TlNiInF6 (P312), on the lattice of TlNiGaF6 by TPSS => maximum spin magnetic moment on a single atom 1.684 Bohr magnetons
EuFCl (P4/nmm, no. 129), uniaxial [001] strain of -1% by PBEsol+SOC => maximum spin magnetic moment on a single atom 6.639 Bohr magnetons, maximum absolute local orbital moment 0.054 Bohr magnetons
ZrCr2MnO8 (Cm, no. 8) by r²SCAN => maximum spin magnetic moment on a single atom 2.524 Bohr magnetons
Gd3AsO7 (C2221, no. 20), same cell size and shape as Gd3NbO7 by r²SCAN => maximum spin magnetic moment on a single atom 6.751 Bohr magnetons
VCo3Se6 (R-3, no. 148) by EV93 => maximum spin magnetic moment on a single atom 1.697 Bohr magnetons
MgVO3 (Cmcm, no. 63), +0.8% biaxial strain parallel to (100) by mBJ => maximum spin magnetic moment on a single atom 0.922 Bohr magnetons
KCr2F7 (Cmmm), on the lattice of KTi2F7 by r²SCAN => maximum spin magnetic moment on a single atom 2.531 Bohr magnetons
Sn2MnSe3S3 (Cm, no. 8), +1.5% biaxial strain parallel to (001) by HISS => maximum spin magnetic moment on a single atom 3.922 Bohr magnetons
cesium hexafluororhenate(IV) (P-3m1, no. 164) by DFT-LDA => maximum spin magnetic moment on a single atom 2.417 Bohr magnetons
AuFeFBr3 (P1, no. 1) by r2SCANh => maximum spin magnetic moment on a single atom 3.981 Bohr magnetons
Ba5V5O14 (P-3m1, no. 164) by HSE => maximum spin magnetic moment on a single atom 2.190 Bohr magnetons
double perovskite Sr2CoOsO6 (I4/m, no. 87) by HSE => maximum spin magnetic moment on a single atom 2.715 Bohr magnetons
MgVF6 (C2/m, no. 12), -2% biaxial strain parallel to (100) by HSE => maximum spin magnetic moment on a single atom 0.822 Bohr magnetons, energy difference ΔE with respect to the unstrained lattice 2.901 meV atom⁻¹, average in-plane stress (tensile positive) -1.611 GPa
H6FeO3F3 (R3m, no. 160) by HSE (remark: not the ground state) => maximum spin magnetic moment on a single atom 4.349 Bohr magnetons
FeCo3N (Pm-3m) by HSE12 => maximum spin magnetic moment on a single atom 3.451 Bohr magnetons
Cu4NiSi2S7 (C2, no. 5), P = 1.5 GPa by HSE => maximum spin magnetic moment on a single atom 1.479 Bohr magnetons
C4H16Cl4FeN2 (P21/c, no. 14) by HISS => maximum spin magnetic moment on a single atom 3.601 Bohr magnetons
NiCo2HfO6 (R3), +0.8% biaxial strain in the (0001) plane by PBEsol+U (remark: doubtful: the run may have ended in a false, metastable or unconverged electronic or spin state) => maximum spin magnetic moment on a single atom 2.890 Bohr magnetons
Sc3FeO6 (Cmc21, no. 36), moments aligned ferromagnetically by Hartree-Fock => maximum spin magnetic moment on a single atom 4.553 Bohr magnetons
MnTiF6 (P-1), -1% biaxial strain in the (010) plane by HSE => maximum spin magnetic moment on a single atom 4.424 Bohr magnetons
Ba3NiO4 (R-3c, no. 167), ε_biax = +1% in the (0001) plane, all other strains zero by HLE16 => maximum spin magnetic moment on a single atom 1.240 Bohr magnetons
Ba2Fe2OSe2Br2 (I4/mmm) by HSE => maximum spin magnetic moment on a single atom 3.626 Bohr magnetons
Ce2Pt4ZnSn3 (P-4m2, no. 115) by GGA-PBEsol => maximum spin magnetic moment on a single atom 0.684 Bohr magnetons, density of states N(E) averaged over approximately EF ± 0.2 eV 2.260 states/eV per atom, spin polarisation near the Fermi level 68.43 %
La2NiSnO6 (P4/mmm), at 6 GPa by HSEsol => maximum spin magnetic moment on a single atom 1.701 Bohr magnetons